## subsurface Cl_i in IrSi(011) (Si termination), axes b < a < c, 1.3 Cl atoms/nm², most stable site up to 2.15 Å deep
rev-vdW-DF2 results
remark: this method missed its lab check on pure metals; a host atom moved far off its site; metastable, as a structure with a displaced host atom lies over 1 eV lower
ΔE_abs(Cl) vs. HCl(g) − ½ H₂(g) (< 0 exothermic): 4.98 eV
energy with respect to surface-adsorbed Cl: 6.35 eV